RPBE predicts that delta-AuSn (P6_3/mmc) (remark: not checked against measurements) has a product ρλ of resistivity and mean free path (constant mean free path, along a) of 10.9 ×10⁻¹⁶ Ω m², a product ρλ of resistivity and mean free path (constant mean free path, along c) of 13.1 ×10⁻¹⁶ Ω m² and a product ρλ of resistivity and mean free path (constant mean free path, averaged over directions) of 11.5 ×10⁻¹⁶ Ω m².
r²SCAN + SOC gives SrPt3Al2 (P6/mmm) (remark: not checked against measurements; the lattice has imaginary phonons at 295 K in one or more functionals) a product ρλ of resistivity and mean free path (constant mean free path, along a) of 45.6 ×10⁻¹⁶ Ω m², a product ρλ of resistivity and mean free path (constant mean free path, along c) of 8.13 ×10⁻¹⁶ Ω m² and a product ρλ of resistivity and mean free path (constant mean free path, averaged over directions) of 18.0 ×10⁻¹⁶ Ω m².
DFT-PBEsol gives LuAg4 (I4/m) (r2SCAN structure) a product ρλ of resistivity and mean free path (constant mean free path, along a) of 16.5 ×10⁻¹⁶ Ω m², a product ρλ of resistivity and mean free path (constant mean free path, along c) of 13.9 ×10⁻¹⁶ Ω m² and a product ρλ of resistivity and mean free path (constant mean free path, from the conductivity's mean over directions) of 15.5 ×10⁻¹⁶ Ω m².
hybrid DFT (HSE06) gives CaNiGe2 (Cmcm) (r2SCAN structure, axes c < a < b) a product ρλ of resistivity and mean free path (constant mean free path, along a) of 14.3 ×10⁻¹⁶ Ω m², a product ρλ of resistivity and mean free path (constant mean free path, along b) of 18.4 ×10⁻¹⁶ Ω m², a product ρλ of resistivity and mean free path (constant mean free path, along c) of 10.9 ×10⁻¹⁶ Ω m² and a product ρλ of resistivity and mean free path (constant mean free path, from the conductivity's mean over directions) of 13.9 ×10⁻¹⁶ Ω m².